First-principles data

With rVV10, we obtain for Ge2VAsS5 (P3m1) a density of 3.968 g/cm³, a mean distance to the nearest neighbour of 2.557 Å, a lattice constant a of 3.726 Å, a lattice constant c of 15.02 Å and a mean distance from the As site to its 6 nearest neighbours of 2.675 Å.
With DFT (PBEsol), we obtain for AgTlI2 (I4/mcm) (under biaxial strain of +0.5% in the (001) plane) a lowest optical phonon at the zone centre (negative if imaginary) of 19.03 cm⁻¹.
Calculations on Ru3Pt (Imm2) (+2.25% biaxial strain in the (001) plane, other dimensions held) with DFT (PBEsol) yield a density of states within about 0.2 eV of the Fermi level of 1.158 states/eV per atom, a mean Fermi velocity of 3.714 10⁵ m/s, an energy relative to the unstrained cell of 31.96 meV/atom and a mean in-plane stress, positive in tension of 15.72 GPa.
With r2SCAN meta-GGA, we obtain for ordered HgSe0.75Te0.25 (P3m1) (remark: doubtful: it includes the strain energy of another functional's geometry) a formation energy of -0.21 eV/atom.